First-principles data

Crystal & Symmetry & Theory & Remark & Formation energy from the elements [eV/atom] \\
\hline
PbSi5C6 & P3m1 & LDA & doubtful: it includes the strain energy of another functional's geometry & 0.2 \\